DFT results

Formula	Space group	Case	Theory	Remark	Result
2H-zinc monoselenide	-	substitutional Ta impurity at the Zn site, 4.17% Ta substitution	r2SCAN meta-GGA	doubtful: the cells may differ in a second way, such as a distortion that only some of them made, so their differences needn't come from the stated change	avg. dopant–NN distance (4 neighbors) 2.551 Å
intermetallic Zr2CoGa	P2_1/m, No. 11	-	HSE06 hybrid DFT	-	density of states within about 0.2 eV of the Fermi energy 0.497 states/eV per atom
gold tin antimonide (Au2SnSb)	R3m, No. 160	(11-20) face, 6.2 Å thick	vdW-DF-cx	-	work function 4.47 eV
manganese nickel fluoride (MnNiF6)	R-3, No. 148	(11-20) face, 12.4 Å thick	r2SCAN+rVV10	-	net magnetic moment μ 0.62 μ_B/atom
intermetallic GdPdBi	-	(110) surface slab, ~12 Å thick, outermost Gd replaced by Y	GGA-PBEsol	-	net magnetic moment μ 1.40 μ_B/atom
intermetallic Hf2Ni2Sn	P4_2/mnm, No. 136	(100) face, 3.5 Å thick	HSE06 hybrid DFT	-	work function 3.87 eV
intermetallic Ca2Pd6Ga	C2/m, No. 12	-	PET-MAD-S 1.6 (machine-learned potential)	-	Hill shear modulus 34.28 GPa; Young's modulus E in the Hill approximation 92.71 GPa; ν (Hill average) 0.352; longitudinal wave speed cL in a polycrystal 4.321 km/s; polycrystalline transverse sound velocity 2.063 km/s; elastic Debye temperature θD 263.3 K
tungsten iron phosphide (W2Fe3P)	P6_3/mmc, No. 194	(10-10) face, 12.3 Å thick	r2SCAN meta-GGA	-	specific surface energy 2.89 J m⁻²
intermetallic WCo2Ni	-	(100) surface slab, film thickness ca. 9 Å, Miller indices {110} in the underlying tetragonal lattice, Fe substitution at the outermost Co positions	GGA-PBEsol	-	net magnetic moment μ 0.52 μ_B/atom
tantalum tungsten molybdenum selenide (TaWMoSe6)	Cm, No. 8	two-dimensional structure, 1-layer slab	HSE06+D3(BJ)	-	density of states within about 0.2 eV of the Fermi energy 0.341 states/eV per atom
magnesium nickel silicide (MgNiSi)	Pnma, No. 62	(110) face, 10.1 Å thick	HSE06 hybrid DFT	doubtful: it includes the strain energy of another functional's geometry	specific surface energy 1.71 J m⁻²
BaSrCa2Pt	P2/m	La substituting for Ca, 1 in 12	r2SCAN+D3(BJ)-ATM	-	density of states within about 0.4 eV of the Fermi energy 0.786 states/eV per atom
LaRu2GeSi	I4mm, No. 107	(100) face, 6.3 Å thick	PET-MAD-S 1.6 (machine-learned potential)	-	specific surface energy 1.98 J m⁻²
RbSr2O6I	R-3	Te substituting for I, 1 in 4	DFT-LDA	-	M_tot per cell 0.997 μB; maximum local spin moment 0.118 μB
NpB12 (neptunium dodecaboride)	Fm-3m, No. 225	substitutional C impurity at the B site, 8.33% C substitution	GGA-PBEsol	-	lattice parameter a 7.340 Å; avg. dopant–NN distance (5 neighbors) 1.687 Å; relative variation of the volume per atom -2.939 %
ilmenite cadmium metastannate	R-3, No. 148	substitutional Ta impurity at the Cd site, 1-in-8 replacement	GGA-PBEsol	-	substitution energy E_sub -1.79 eV
Sr2Cu3S4O	Imm2, No. 44	-	DFT-LDA	-	volume 17.4 A^3/atom
PtPd2Te6	-	(11-20) film, about 10 Å thick ({10-10} on the underlying hexagonal axes), with S for the outermost Te	GGA-PBEsol	-	work function 5.52 eV
intermetallic BaSr2Ca4	P3m1, No. 156	(11-20) face, 8.0 Å thick	AM05	doubtful	density of states within about 0.2 eV of the Fermi energy 0.888 states/eV per atom
Ti5Si2Bi	Fmmm, No. 69	substitutional Al impurity at the Si site, 1-in-8 replacement	r2SCAN meta-GGA	-	lattice parameter a 9.436 Å; b-axis lattice constant 9.451 Å; lattice parameter c 12.22 Å; avg. dopant–NN distance (9 neighbors) 2.643 Å; relative variation of the volume per atom 0.735 %
intermetallic TiCo2Al5	I4/mmm, No. 139	-	GGA-PBEsol	-	density of states within about 0.4 eV of the Fermi energy 0.494 states/eV per atom
Cs2Sr2AsSb	P4mm, No. 99	neutral Cs monovacancy (9-fold site), 24-site supercell	HISS	-	M_tot per cell 1 μB; maximum local spin moment 0.365 μB
Li3YAs2	P-3m1	-	GGA-PBEsol	-	Hill shear modulus 49.22 GPa; Young's modulus E in the Hill approximation 115.2 GPa; elastic tensor component C11 132.6 GPa; elastic tensor component C12 23.55 GPa; elastic tensor component C13 22.91 GPa; elastic tensor component C33 121.3 GPa
manganese nickel germanide (MnNi4Ge6)	I-42m, No. 121	-	WC	-	density of states within about 0.4 eV of the Fermi energy 0.491 states/eV per atom; near-EF spin polarization -12.87 %; maximum local spin moment 3.867 μB
Sn4S3SeTe4	P3m1, No. 156	-	r2SCAN+D3(BJ)	-	density of states within about 0.4 eV of the Fermi energy 0.247 states/eV per atom
AlP (aluminum monophosphide)	P4_2/mnm, No. 136	-	GGA-PBEsol	-	volume 21.4 A^3/atom
intermetallic Pd13Al9	P-3m1, No. 164	substitutional Zn impurity at the Al site (site 1 of 3), 1-in-18 replacement	GGA-PBEsol	doubtful	substitution energy E_sub 0.72 eV
barium strontium sulfide (BaSr3S4)	Cmmm, No. 65	substitutional P impurity at the S site (next to 1 Ba and 5 Sr), 1-in-16 replacement	GGA-PBEsol	doubtful: two programs disagree under PBEsol	maximum local spin moment 0.609 μB
intermetallic RhPt3Cu12	P4/mmm, No. 123	-	GGA-PBEsol	-	density of states within about 0.4 eV of the Fermi energy 0.605 states/eV per atom; Hill shear modulus 58.68 GPa; Young's modulus E in the Hill approximation 160.3 GPa; elastic tensor component C11 237.3 GPa; elastic tensor component C12 181.9 GPa; elastic tensor component C13 178.6 GPa
magnesium rhodium cobalt silicide (MgRhCoSi)	F-43m, No. 216	neutral Mg on the Co site, 32-site supercell	SCAN	-	density of states within about 0.4 eV of the Fermi energy 0.391 states/eV per atom
intermetallic AuAg4Al	Cmmm, No. 65	(010) face, 12.5 Å thick	PET-OMat-S (machine-learned potential)	-	specific surface energy 0.90 J m⁻²
In7GaAs4Sb4	Pm, No. 6	substitutional Ge impurity at the As site (site 1 of 4), 1-in-8 replacement	r2SCAN meta-GGA	-	theoretical gap between the highest occupied and lowest unoccupied levels 0.000 eV